## Ge, substitutional vanadium atom
r²SCAN results
nearest-neighbour V–Ge distance, charge state -1: 2.44 Å
magnitude of the V displacement from its lattice site for defect charge -1: 0.12 Å